First-principles data

## bare wz-ZnO(10-10), recoil ejection of Zn from the surface, Zn atom 0.84 Å below the topmost atom, with 4 Zn-O bonds to the surface, 14.72 eV recoil along the outward surface normal, 1.34 nm² cell, 0 K, single trajectory
r2SCAN molecular dynamics results
force on Zn at 67.01 fs (positive back toward the surface): 2.68 eV/Å
force on Zn at 79.61 fs (positive back toward the surface): 2.74 eV/Å
force on Zn at 97.02 fs (positive back toward the surface): 1.90 eV/Å
force on Zn at 118.01 fs (positive back toward the surface): 0.53 eV/Å
force on Zn at 140.33 fs (positive back toward the surface): 0.19 eV/Å
force on Zn at 161.32 fs (positive back toward the surface): 0.13 eV/Å